Calculated properties

Task: estimate the PBEsol on HSE06 geometries result for La on Hf's site next to La on Zr's site in HfZrO4 (space group Pc) (polar orthorhombic phase, Hf and Zr in alternate (001) planes, charge -1, spin 1/2, about C1 symmetry, nucleus: Zr with 7 O at 2.03 to 2.26 Å, 2.26 Å from the atom with the most spin) (remark: this charge is never the stable one; the defect's images may have set the spin's place; the isotropic part lacks core polarization).
Answer: ⁹¹Zr anisotropic hyperfine coupling constant b (A∥ = a + 2b) -0.55 MHz